First-principles data

Within r2SCAN+rVV10, a single Co adatom on Al(111) with Bi in a quarter of its top layer (remark: the adatom is metastable, as it's lower once it enters or rearranges the surface; the adatom is partly embedded, or the surface buckles under it; the added element's arrangement is assumed) is found to have a shortest interatomic distance to Al at the equilibrium adsorption site (lowest in energy) of 2.27 angstrom, a vertical adatom height in the most favourable adsorption site, referenced to the clean surface's outermost atom of 0.26 angstrom and an adatom local spin magnetic moment, magnitude, by Hirshfeld analysis at the energetically most favorable site of 0.68 μB.